Crystal; Space group; Method; Bulk modulus [GPa]; measured
Ti3O3N2; Cmcm; r2SCAN+rVV10; 202; -
RbC4O4N3H2; P-1, #2; DFT-r2SCAN; 18; -
calcium-ferrite-type CaGa2O4; Pnma, #62; DFT-r2SCAN; 190; -
perovskite CaZrS3; Pnma; r2SCAN+rVV10; 76; -
LuAgGe; P-62m; DFT-r2SCAN; 98; -
LiBa3Mg; Pmc21; DFT-PBEsol; 11; -
ScHf3Si4; Pm, #6; DFT-r2SCAN; 146; -
Sr7Cu44As23; Fm-3m, #225; DFT-r2SCAN; 96; -
CaAl2As2O7; R32, #155; DFT-r2SCAN; 75; -
Ti3Nb2B6; Cmmm; DFT-PBEsol; 253; -
Zr3N2; Fddd, #70; r2SCAN+rVV10; 196; -
Ca3Cr2Ti3O12; Ia-3d, #230; r2SCAN+U; 132; -
V2Mn4Al3; P-3m1, #164; DFT-r2SCAN; 103; -
NbIr; Pmma, #51; DFT-r2SCAN; 272; NbIr (CuAu type, P4/mmm): bulk modulus 301 GPa
trigonal iridium ditelluride; -; r2SCAN+D4; 61; bulk modulus 126 GPa
Ti2Ni3Ir3; P4mm; r2SCAN+rVV10; 263; -